Calculated properties

Ti4Zr2NbTaAs4 (No. 38) | PBEsol | average volume per atom 16 Å³ per atom
AuLa2LiO2S2 (No. 115) | TM | average volume per atom 18 Å³ per atom
Zr6P3Se4S2 (No. 12) | BEEF-vdW | average volume per atom 23 Å³ per atom
MgGaZn2 (No. 51), +1% strain applied along the [001] axis | r2SCAN | average volume per atom 16 Å³ per atom
BiAg6Au2 (No. 71) | PET-OMAD-S (machine-learned potential) | average volume per atom 18 Å³ per atom
Cu3Ag2 (No. 139) | BEEF-vdW | average volume per atom 15 Å³ per atom
IrCoSi (No. 194) | PBEsol | average volume per atom 12 Å³ per atom
Ag5PdAl (P1), at 12 GPa | r2SCAN | average volume per atom 15 Å³ per atom
PbCo (No. 12) | PBEsol | average volume per atom 17 Å³ per atom
GeGaBiSe (No. 156) | r2SCAN+D3(BJ) | average volume per atom 28 Å³ per atom
In4Ca4AsP3 (No. 6) | r2SCAN | average volume per atom 26 Å³ per atom
Au3W (No. 59) | HSE06 | average volume per atom 17 Å³ per atom